Computed values

According to MS0, the W_Nb defect in C2 N2 Nb1 Zr3 (P-6m2) (1 in 4) has a N(E) within ~0.4 eV of E_F of 0.298 states/eV per atom. According to PET-OMat-S (machine-learned potential), Ge2 Nb3 (P4/mbm) has a lowest optical phonon frequency at Γ (imaginary shown as negative) of 74.91 cm-1. According to r²SCAN, the (100) H4 Pd1 Rb2 surface (I4/mmm) (6.0 Å film) has a theoretical band-gap energy of 3.32 eV. At the PET-MAD-S 1.6 (machine-learned potential) level, the (100) surface of YSc2N3 (Cmcm) (5.7 Å film) shows a surface energy σ of 1.67 J m-2.